transition-state theory on PBE0-D3(BJ) on r2SCAN+rVV10 geometries run on amorphous SiO2 structure of typical density obtained via bond-switching moves, one H2O molecule (remark: not checked against measurements; the glass is a bond-switching model; uncertain by an order of magnitude or more; a real film may be far more permeable; in some cells a lower path may be missing) finished: log10 of the permeability in mol/(m s Pa) (dilute gas, 200 °C, median over 5 cells) = -18.3, log10 of the permeability in mol/(m s Pa) (dilute gas, 400 °C, median over 5 cells) = -17.4, log10 of the permeability in mol/(m s Pa) (dilute gas, 900 °C, median over 5 cells) = -16.3